formula  system  method  remark  result
reaction Ru(tmm)(CO)3* + O* → Ru(CH2C(CH)CH2)(CO)3* + OH* on Ru(0001) precovered with 5.0 O per nm²  1.59 nm² cell, tmm: trimethylenemethane  harmonic transition-state theory on rev-vdW-DF2  this method missed its lab check on clean surfaces' barriers; may be too fast, as any rise to the separated fragments isn't counted  log10 of the forward rate constant in s⁻¹ (200 °C, per site at unit coverages) -1.3; log10 of the forward rate constant in s⁻¹ (300 °C, per site at unit coverages) 1.2; log10 of the forward rate constant in s⁻¹ (400 °C, per site at unit coverages) 2.9
splitting of MoO(CH3)Cl* into co-products MoOCl* and CH3* on the (110) face of molybdenum  -  harmonic transition-state theory on optB88-vdW//rev-vdW-DF2  the same calculation in rev-vdW-DF2 missed its lab check on barriers; an earlier saddle may be higher  log10 of the forward rate constant in s⁻¹ (200 °C) 12.1; log10 of the forward rate constant in s⁻¹ (300 °C) 12.2; log10 of the forward rate constant in s⁻¹ (400 °C) 12.3; log10 of the backward rate constant in s⁻¹ (300 °C, per site at unit coverages) 6.9